Task: estimate the DFT (r2SCAN) result for a (100)-oriented surface of Ni3Sn [Pmmn] (d_slab = 8.4 Å) (remark: doubtful).
Answer: density of electronic states g(E) within roughly 0.2 eV on either side of the Fermi level 0.934 states/eV per atom

Q: What does optB88-vdW give for anti-NiAs-type NNb?
A: The density of electronic states g(E) within roughly 0.2 eV on either side of the Fermi level is 0.203 states/eV per atom and the avg. Fermi velocity v_F is 4.457 10⁵ m/s.

Q: What does DFT (LDA) give for a (100)-oriented surface of Al4CuPt [I422] (d_slab = 12.1 Å)?
A: The density of electronic states g(E) within roughly 0.2 eV on either side of the Fermi level is 0.401 states/eV per atom.

Task: estimate the MS2 result for a (11-20)-oriented surface of HfZr [P-6m2] (d_slab = 9.5 Å) (remark: doubtful).
Answer: density of electronic states g(E) within roughly 0.2 eV on either side of the Fermi level 0.760 states/eV per atom

Task: estimate the DFT (r2SCAN) result for CrLiRu2 [Fm-3m].
Answer: density of electronic states g(E) within roughly 0.2 eV on either side of the Fermi level 0.779 states/eV per atom and avg. Fermi velocity v_F 3.659 10⁵ m/s

Q: What does DFT (PBEsol) give for a (110)-oriented surface of B2FeNi3 [Fmm2] (d_slab = 3.6 Å) (remark: not the ground state)?
A: The density of electronic states g(E) within roughly 0.2 eV on either side of the Fermi level is 0.858 states/eV per atom, the spin polarization near the Fermi level is -46.77 % and the highest spin moment of any atom is 2.457 μ_B.

Q: What does DFT (PBE) give for a (110)-oriented surface of AlCrMo [I4mm] (d_slab = 4.4 Å) (remark: doubtful)?
A: The density of electronic states g(E) within roughly 0.2 eV on either side of the Fermi level is 1.101 states/eV per atom.

Task: estimate the DFT (PBEsol) result for a thin (10-10)-oriented layer of AuS (thickness t ≈ 10 Å).
Answer: density of electronic states g(E) within roughly 0.2 eV on either side of the Fermi level 0.699 states/eV per atom

Task: estimate the WC result for a (010)-oriented surface of MoTa2W2 [Cm] (d_slab = 6.7 Å) (remark: doubtful).
Answer: density of electronic states g(E) within roughly 0.2 eV on either side of the Fermi level 0.907 states/eV per atom

Task: estimate the DFT (r2SCAN) result for a (11-20)-oriented surface of InPdSn [P3m1] (d_slab = 8.6 Å) (remark: doubtful).
Answer: density of electronic states g(E) within roughly 0.2 eV on either side of the Fermi level 0.435 states/eV per atom

Q: What does RPBE give for a (10-10)-oriented surface of CN2Zr3 [P-3m1] (d_slab = 11.3 Å)?
A: The density of electronic states g(E) within roughly 0.2 eV on either side of the Fermi level is 0.317 states/eV per atom.

Task: estimate the BLYP+SOC result for the (110) surface of W [Im-3m] (4.5 Å film).
Answer: density of electronic states g(E) within roughly 0.2 eV on either side of the Fermi level 0.966 states/eV per atom

Task: estimate the PBE+D3 result for a free-standing 2D crystal of CuO2Sn [P4mm] (1 monolayer) (remark: doubtful).
Answer: density of electronic states g(E) within roughly 0.2 eV on either side of the Fermi level 0.235 states/eV per atom

Task: estimate the WC result for the (100) surface of C54 TiGe2 [Fddd] (6.3 Å film).
Answer: density of electronic states g(E) within roughly 0.2 eV on either side of the Fermi level 0.915 states/eV per atom

Q: What does DFT (PBEsol) give for Ge4NiRu [R-3m]?
A: The density of electronic states g(E) within roughly 0.2 eV on either side of the Fermi level is 0.478 states/eV per atom.

Task: estimate the rev-vdW-DF2 result for a sheet of alpha-AgF2 [Pbca] (1 layer).
Answer: density of electronic states g(E) within roughly 0.2 eV on either side of the Fermi level 0.811 states/eV per atom